Simulation summary

| compound | case | functional | remark | surface stress f_xx (x along the 5.08 Å cell edge, tensile > 0) [N/m] | surface stress component perpendicular to the 5.08 Å axis (positive in tension) [N/m] | magnitude of the surface stress f_xy (x along the 5.08 Å cell edge) [N/m] |
|---|---|---|---|---|---|---|
| substrate-free ZrO2 film with a thickness of 5 cation layers, cut parallel to the (010) plane of the polar Pca21 crystal | polar axis along c, clean surfaces | r2SCAN+rVV10 | not checked against measurements; it may have no barrier to the lower form; only metastable | 0.43 | 3.49 | 3.20 |